Simulation summary

r2SCAN gives the B interstitial at the CoSi2(111)/3C-SiC(111) coincidence interface with both sides Si-terminated (solute coverage 1 atom per 1.10 nm², 9:13 coincidence cell, 13.9° rotation, SiC strained 1.5% and 1.5%) (remark: not checked against measurements; an idealized interface, with no sites tried inside the SiC; it's nearly two separate defects in one place; on the faces it's nearly two separate defects; includes a transfer of charge that parted faces wouldn't have) a free-surface segregation energy from its most stable form, which pushes one Co off its site into an interstice, in bulk CoSi2 (negative if bound) (solute on the SiC fracture surface) of -1.40 eV.
r2SCAN predicts that interstitial C at the coincidence interface of Si-terminated CoSi2(111) with N-terminated wurtzite AlN(000-1) (solute coverage 1 atom per 1.10 nm², 9:13 coincidence cell, 13.9° rotation, AlN strained 0.7% and 0.7%) (remark: not checked against measurements; an idealized interface, with no sites tried inside the AlN; it's nearly two separate defects in one place; on the faces it's nearly two separate defects; the conductor would break within itself first) has a free-surface segregation energy from its most stable form, which pushes one Co off its site into an interstice, in bulk CoSi2 (negative if bound) (solute on the CoSi2 fracture surface) of -1.29 eV.